- Cu₂HfTe₃ in P2₁/m: r2SCAN+D3(BJ) mass per unit volume 7.481 g/cc, average distance from each atom to its closest neighbor 2.641 angstrom, lattice parameter along the a axis 7.582 angstrom, lattice constant b 3.964 angstrom, c-axis length 10.53 angstrom, angle between the a and c axes of the conventional cell 105.0 °
- MgSe₂TeZn₂ in P3m1: r2SCAN harmonic mean of the directional hole effective masses 0.395 mₑ
- AlCrF₆ in P4/mmm, ordered, space group P4/mmm, 33% unlike pairs: LDA+U max. atomic spin moment ms 2.745 Bohr magnetons
- Cr₆Ge₆Zr in P6/mmm, [0001] axis strained uniaxially by -0.75%: MS-PBEl DOS within ~0.4 eV of EF 0.702 states/eV per atom